First-principles data

* Sr$_{6}$YFe(BO$_{3}$)$_{6}$ [R$\bar{3}$, rhombohedral]: r²SCAN+U asymptotic Curie temperature -0.41 K
* ScCo$_{2}$NiC [P4/mmm, tetragonal]: r2SCAN meta-GGA asymptotic Curie temperature 616 K